Computed values

We ran PBEsol on rescaled r²SCAN geometries on F migration by the interstitial mechanism in RuO2 in P42/mnm (remark: not checked against measurements; run without spin, though r2SCAN would give the crystal moments; an unconverged hop may be higher; a lower path may have been missed) and found that its classical energy barrier to three-dimensional migration (no ZPE) is 1.09 eV and its migration energy Em for three-dimensional diffusion including r2SCAN ZPE is 1.07 eV.
We ran r²SCAN+rVV10 on a shorted capacitor of tetragonal (P4mm) PbZr0.5Ti0.5O3 (001) between O-ended IrO2(101) electrodes (11 cation planes thick, ending in (Zr,Ti)O2, ordered alloy, rutile IrO2 strained to fit the film, abrupt single-domain model) (remark: not checked against measurements; the electrode is strained by up to 5.9%; an electrode reconstructed) and found that its fraction of the bulk out-of-plane polarization retained at the center of the film is 72 %.
When one H2O molecule in amorphous Y2Si2O7 (at one cell's lowest site, centred 2.37 Å from the nearest atom of the undisturbed glass, closest contact H to O 1.75 Å, at rest) is calculated with r²SCAN+rVV10 (remark: a learned potential made the glass; for the intact gas, which may also react with the glass), the 7th highest harmonic normal-mode frequency of the gas species with the glass network fixed is 390 cm-1, the 8th highest harmonic normal-mode frequency of the gas species with the glass network fixed is 250 cm-1 and the 9th highest harmonic normal-mode frequency of the gas species with the glass network fixed is 160 cm-1.
We ran HSE on N on O's site next to Zn on Ga's site in β-Ga2O3 in C2/m (in its lowest form at each charge) (remark: the pair may not be bound; its two charges lie on unlike sites or axes; not checked against measurements) and found that its charge-state transition level (1−/2−) referenced to the VBM is 3.12 eV, its pressure coefficient of ε(-1/-2) − EV is 19 meV/GPa and its pressure coefficient of the depth of the (-1/-2) charge transition level below the conduction band edge is 28 meV/GPa.
We ran GGA-PBEsol on La on C's site in 4H-SiC in P63mc (4H polytype, hexagonal (h) C site, charge +2, 1 unpaired electron, La relaxed off the site) (remark: from a small supercell, whose images affect the defect strongly; sensitive to a small gap between the defect's levels) and found that its La–Si stretching force constant for the 4th nearest Si among the neighbors of La and of its initial site is 9.9 eV/Å² and its La–C stretching force constant for the 4th nearest C among the neighbors of La and of its initial site is 1.2 eV/Å².
We ran HSE06 ΔSCF on a Hf atom (bonded to 6 O at 2.04 to 2.21 Å; 4.6 Å from the defect's centre; 0.1 Å into the amorphous InGa3Zn2O8 from the interface) at an O vacancy with added N (charge +5; 0.3 Å into the amorphous InGa3Zn2O8 from the interface) in a stack of amorphous HfO2 film on amorphous InGa3Zn2O8 (remark: atoms' shifts narrowly missed their lab check; one small model of the interface; includes a wider rearrangement of the stack; atoms move off their sites; the frozen core made Hf's shifts 21% too large in test molecules; includes this model's interface dipole) and found that its Hf 4f CLS vs. mean BE inside defect-free a-HfO2 is 0.69 eV.
We ran r²SCAN on Zr on Al's site in Ga7AlAs8 in F-43m (an ordered alloy) and found that its shortest Zr–As separation, defect charge +1 is 2.60 Å, its displacement of Zr from the lattice site in charge state +1 is 0.12 Å, its shortest Zr–As separation, defect charge 0 is 2.60 Å and its displacement of Zr from the lattice site in charge state 0 is 0.05 Å.
We ran DD-PBE0 on HSE06 geometries on the (C_O–N_O) defect complex in ordered Hf0.5Zr0.5O2 in Pc (polar orthorhombic phase, Hf and Zr in alternate (001) planes, charge 0, spin 1/2, on the O site with 2 Hf and 2 Zr at a mean 2.19 Å and the O site with 2 Hf and 2 Zr at a mean 2.19 Å, about C1 symmetry, nucleus: Hf with 6 O at 2.02 to 2.26 Å and 1 N at 2.56 Å, 3.6 Å from the atom with the most spin) (remark: the isotropic part lacks core polarization) and found that its isotropic hyperfine coupling constant of ¹⁷⁷Hf is 29.4 MHz and its ¹⁷⁷Hf dipolar HFC A_dip (A∥ = A_iso + 2A_dip) is 2.79 MHz.
We ran ωB97M-V/SMD//B3LYP-D4 on the aqueous cleavage of the Si-N bond of Si(OH)3-N(CH3)SiH3 (a cluster model of SiCN) by HF (3 further explicit waters, etchant at 1 mol/L, associative path) (remark: this method missed its lab check; ωB97M-V's Si-N barriers are far below those from measured etch rates) and found that its ΔE‡_elec(gas) contribution to ΔG‡ (25 °C) is -42.2 kJ mol⁻¹, its continuum solvation component of the Gibbs free energy barrier at 25 °C is 8.4 kJ mol⁻¹, its vibrational zero-point term in the activation Gibbs energy at T = 25 °C is 17.1 kJ mol⁻¹, its thermal correction to ΔH‡ at 25 °C (ZPE not included) is -2.6 kJ mol⁻¹ and its entropy term (-TΔS) of the free energy barrier at 25 °C is 55.8 kJ mol⁻¹.
When the point defect K_i in ordered AlSb0.5As0.5 in P-4m2 (chemically ordered alloy) is calculated with r²SCAN+rVV10 with HSE06 band edges + a hydrogenic model with r²SCAN's band mass (remark: a lower state may be missing; spin-orbit coupling matters here, and is left out), the charge-state transition level (1+/0) referenced to the VBM is 1.31 eV and the charge-state transition level (1+/0) under the CBM is 0.02 eV.
When random substitution of aluminum by gallium in RuAl in Pm-3m (concentration 12% on the aluminum sublattice, 6.1 per 100 sites overall, frozen ions, orientationally averaged) is calculated with r²SCAN + Kubo-Greenwood on PBEsol geometries, the residual resistivity ρ0 is 2.2 μΩ·cm and the residual resistivity per unit defect concentration is 0.36 μΩ cm per % of sites.
We ran RPBE on TaAl3 in I4/mmm (D022 structure, under a constant hydrostatic tension of 2 GPa, in tension along [001], other stresses relaxed, stress and strain counted from the hydrostatic state) and found that its true stress at 1% tensile strain is 2.34 GPa, its true stress at 2.5% tensile strain is 5.65 GPa, its true stress at 5% tensile strain is 10.6 GPa, its true stress at 7.5% tensile strain is 14.9 GPa, its true stress at 10% tensile strain is 18.4 GPa and its true stress at 12.5% tensile strain is 21.2 GPa.
We ran ωB97M-V//ωB97X-D3(BJ) on the gas-phase dissociation Zr(OMe)4(SMe2)⁻ → Zr(OMe)3(SMe2)⁻ (as loosely held pieces) + OCH3 (remark: not checked against measurements; more diffuse functions might bind the anion more; the ion is at best metastable) and found that its ΔE of dissociation at 0 K is 3.97 eV.
When the reaction O-H* + ZrCl4 → O-ZrCl3* + HCl (first ligand exchange) on hydroxylated monoclinic HfO2(-111) with 2.3×10¹⁴ cm⁻² terminal and 2.3×10¹⁴ cm⁻² bridging OH groups (cell cross-section 1.31 nm² parallel to the surface) is calculated with r²SCAN+rVV10 (remark: other bonds change too), the zero-point vibrational energy (ZPVE) correction to the barrier height, measured from the adsorbed state is -0.11 eV and the zero-point correction to E_ads before reaction is 0.03 eV.
When an O atom (bonded to 1 In and 2 Ga; 3.99 Å from the defect) at an O vacancy with one H 4.3 Å away (charge +1; as H on metal; the missing O was bonded to 1 In and 2 Ga; the metals nearest to the vacant site are Ga at 1.9 Å, In at 2.0 Å, Ga at 2.3 Å, In at 2.9 Å and Ga at 3.5 Å) in amorphous In-Ga oxide (In:Ga = 1:2) is calculated with HSE06 on r²SCAN geometries (remark: such values missed their lab check; a learned potential made the glass), the C_Q(¹⁷O) is 4.10 MHz.
We ran r²SCAN ΔSCF on r²SCAN+rVV10 geometries on a surface O atom (bonded to H and Ti, and to B of the adsorbate; donating an H bond to O; 0.1 Å below the adsorbate-free surface's top heavy atom) beside intact adsorbed BF3 on OH-terminated anatase TiO2(001) (4.7 terminal OH nm⁻²) (areal coverage of 0.78 per square nanometer) (remark: its lab check passed, but had no case like this; the real surface's full reconstruction is left out) and found that its O 1s binding energy (referenced to the vacuum level of the adsorbate-free surface, calibrated to one measured line) is 537.42 eV, its ΔBE(O 1s) vs. the substrate peak is 1.77 eV, its initial-state O 1s chemical shift referenced to the substrate signal is 0.33 eV and its O 1s final-state shift vs. the substrate line is 1.44 eV.